{"compound": "rhombohedral lanthanum aluminate", "system": "uniaxial strain ε = +2.25% along [11-20]", "method": "PBE0", "computed smallest direct gap [eV]": 5.938, "expt.": "unstrained LaAlO3 (perovskite, R-3c): band gap = 5.6 eV"}